Simulation summary

| formula | space group | theory | result |
|---|---|---|---|
| monoclinic TlNa3Rb2O4 | P21/m | DFT-r2SCAN | magnetic moment 0.00 μB per atom |
| trigonal Fe2Cs8O3Te4 | P-3m1 | r²SCAN+rVV10 | average volume per atom 37.6 Å3/atom |
| hexagonal Co3Li5N3 | P-62m | DFT-r2SCAN | largest atom-resolved magnetic moment 1.70 μB; saturation magnetisation μ_0M_s 0.00 T; magnitude of the spin polarisation of the Fermi-level density of states 0.0 %; energy gain of the FM state over the most stable alternative spin configuration -412 meV per magnetic atom |
| monoclinic chloryl fluoride (ClO2F) | Cm | diffusion Monte Carlo on cohesion (with LDA's fixed nodes, against r²SCAN+rVV10) | change in cohesive energy on going from DFT to diffusion QMC -0.37 eV per atom |
| monoclinic AgNaO2 | C2/m | r²SCAN+rVV10 | magnetic moment 0.00 μB per atom |
| monoclinic Fe3NaO5 | C2/m | r²SCAN+rVV10 | calculated band-gap energy 0.68 eV |
| orthorhombic ReScB4 | Cmmm | DFT-r2SCAN | bulk modulus K 251 GPa |
| cubic ZnRh2Si | Fm-3m | DFT-r2SCAN | average volume per atom 12.8 Å3/atom |
| orthorhombic GaPdCsSe3 | Cmcm | DFT-r2SCAN | E_form -0.82 eV per atom |
| Lu2I2BrCl3 | C2 | r²SCAN+rVV10 | E_form -2.12 eV per atom |
| BaNiRh3O8 | R-3m | r²SCAN+U | density 5.31 g cm⁻³; formation energy ΔEcp relative to the most competing phases 70 meV atom⁻¹; density of states at the Fermi energy 0.29 per eV per atom |
| orthorhombic TiAlCsO4 | Imm2 | DFT-HSE06 | calculated band-gap energy 5.80 eV |
| CuMn(BO3)2 | P-1 | DFT-r2SCAN | E_form -2.00 eV per atom |
| rhombohedral TiMnBa2O6 | R-3m | DFT-r2SCAN | density 6.06 g cm⁻³; E_coh 5.90 eV per atom |
| rhombohedral GdLaN2 | R-3m | DFT-r2SCAN | largest atom-resolved magnetic moment 6.93 μB; saturation magnetisation μ_0M_s 1.20 T; energy gain of the FM state over the most stable alternative spin configuration 1 meV per magnetic atom |
| tetragonal GaY4Sb | I4mm | DFT-r2SCAN | largest atom-resolved magnetic moment 0.17 μB; saturation magnetisation μ_0M_s 0.09 T; magnitude of the spin polarisation of the Fermi-level density of states 15 %; energy gain of the FM state over the most stable alternative spin configuration 5 meV per magnetic atom |